Calculated properties

transition-state theory on rev-vdW-DF2//r2SCAN+rVV10 (no better than guessing on published processes) gives the initial uptake of (cyclopentadienyl)tris(dimethylamido)hafnium with no inhibitor on bare Mo(110) vs. a-SiO<sub>2</sub> (4.1 OH/nm²) (precursor partial pressure 10 Pa) (remark: this method missed its lab check on sticking probabilities; first steps on ideal surfaces, not a film's selectivity; one patch of a glass that a learned potential made; the slab has a lower form; this approach missed its lab check on selectivity; uptake on Mo(110) may be too high) a log10[uptake rate on Mo(110) / uptake rate on SiO<sub>2</sub>] at 150 °C of 0.0, a log10[uptake rate on Mo(110) / uptake rate on SiO<sub>2</sub>] at 250 °C of 0.0 and a log10[uptake rate on Mo(110) / uptake rate on SiO<sub>2</sub>] at 350 °C of 0.0.